First-principles data

BaHg2Ga3 (space group P6/mmm) by PET-MAD-S 1.6 (machine-learned potential) -> Voigt–Reuss–Hill shear modulus 12.77 GPa, Hill-averaged Young's modulus 34.86 GPa, single-crystal elastic constant C11 65.00 GPa, single-crystal elastic constant C12 30.09 GPa, single-crystal elastic constant C13 35.41 GPa, single-crystal elastic constant C33 56.64 GPa
Ag₈In intermetallic (space group I4/mmm, No. 139), (001)-oriented surface, t_film = 4.1 Å by HSEsol (remark: doubtful: it includes the strain energy of another functional's geometry) -> surface energy σ 1.04 J/m^2
InSb₅Te₉ (space group P1, No. 1), neutral Sb-on-Te antisite (site 5 of 9), cell size N_atoms = 30 by rVV10 -> N(E) within ~0.4 eV of EF 0.375 states/eV per atom
PtNb2Te6 (space group C2/m), Mo substituting for Nb, 1 in 10 by DFT-r2SCAN (remark: doubtful: it includes the strain energy of another functional's geometry) -> substitutional energy 1.19 eV
Al₄In₂N₃P₃ (space group Cm, No. 8) by HISS -> N(E) within ~0.4 eV of EF 0.036 states/eV per atom
Hf2N2O (space group C2/m), (100) surface, 11.1 Å film by MACE-MPA-0 (machine-learned potential) -> surface energy σ 1.54 J/m^2
Au2In3Sb (space group P-4m2) by DFT-r2SCAN -> N(E) within ~0.4 eV of EF 0.349 states/eV per atom
Fe₂ZnAl intermetallic (space group I4/mmm, No. 139), neutral Fe vacancy, cell size N_atoms = 36 by SCAN+rVV10 -> N(E) within ~0.4 eV of EF 0.513 states/eV per atom, spin polarization P close to the Fermi level -36.13 %, total spin moment per cell 41.89 μB, maximum local spin moment 2.686 μB